Calculated properties

## Cu₄Al₃ (R3m), Zn on the Al site (ZnAl) (site 3 of 3), with 4.76% zinc
PBEsol results
average DOS within approximately ±0.4 eV of the Fermi level: 0.297 states/eV per atom

## CdSnPSb (P1), Pb on the Sn site (PbSn), site fraction 1/10
HSE06 results
substitutional energy: 0.60 eV

## Sc4RhInGa2 (R-3m), (11-20) surface, 9.5 Å film
optPBE-vdW results
vacuum work function: 3.72 eV

## BeZnSe2 (Pmn21)
PET-MAD-S 1.6 (machine-learned potential) results
average volume per atom: 19.8 Å³ per atom